When Mg2GeSe4 [Fd-3m] is calculated with PET-MAD-S 1.6 (machine-learned potential), the formation energy is -0.89 eV per atom.